First-principles data

| Crystal | Symmetry | System | Method | Remark | Calculated band gap [eV] | experimental value |
|---|---|---|---|---|---|---|
| cesium scandium fluoride CsSc2F7 | No. 63 | - | r2SCAN+rVV10 | - | 6.39 | - |
| LiHS | Pnma | - | DFT (r2SCAN) | - | 4.37 | - |
| cesium gold sulfide CsAu3S2 | No. 164 | - | hybrid DFT (HSE06) | - | 3.16 | - |
| ScTh2Te7 | P21/m | no spin | r2SCAN+rVV10 | - | 0.00 | - |
| LiSrAgTe2 | P3m1 | start: r²SCAN | GW (G₀W₀@r2SCAN) | - | 2.59 | - |
| intermetallic Fe2CoNi | No. 225 | - | DFT (r2SCAN) | - | 0.00 | - |
| SbSeI | No. 62 | - | an optimally tuned hybrid with spin-orbit coupling | - | 2.06 | optical gap 1.66 eV (single crystal, 300 K, optical transmission) |
| NaLi3(SO4)2 | No. 12 | - | hybrid DFT (HSE06) | - | 7.84 | - |
| ScZr2Br2Cl5 | No. 5 | - | hybrid DFT (HSE06) | - | 0.40 | - |
| BiZnO2Cl | No. 4 | - | HSE06+D3 | - | 4.51 | - |
| cesium ytterbium iodide CsYb2I5 | No. 140 | - | hybrid DFT (HSE06) | - | 3.20 | - |
| intermetallic NpOsGa | No. 74 | - | DFT-PBE | - | 0.00 | - |
| KPrGeSe4 | No. 4 | - | DFT-PBE | 4f levels left out | 1.63 | - |
| sodium iron oxide NaFeO2 | No. 33 | - | r2SCANh | - | 4.10 | - |
| SbTeI | No. 156 | - | hybrid DFT (HSE06) | - | 1.22 | SbTeI (phase not stated): optical gap 1.28 eV (in the basal plane, light polarised E perpendicular to c) |
| Zn4GaAsS4 | No. 82 | - | hybrid DFT (HSE06) | - | 2.48 | - |
| barium copper oxide BaCu2O2 | No. 141 | - | DFT-PBEsol | - | 1.23 | - |
| Cs2V2HBr5 | No. 40 | - | r2SCAN+U | - | 3.19 | - |
| intermetallic Li15Ga4 | No. 2 | - | DFT-PBE | - | 0.00 | - |
| magnesium iron tin sulfide MgFe2SnS6 | No. 164 | - | hybrid DFT (HSE06) | - | 1.36 | - |
| Li5TlO4 | I-42m | - | r2SCANh | - | 3.18 | - |
| K2PdCl2F2 | No. 65 | - | hybrid DFT (HSE06) | - | 3.13 | - |
| alpha-Sr3(PO4)2 | R-3m | - | GW (G₀W₀@r2SCAN) | - | 8.78 | - |
| anti-Ruddlesden–Popper Ca4As2O | I4/mmm | - | hybrid DFT (HSE06) | - | 1.93 | - |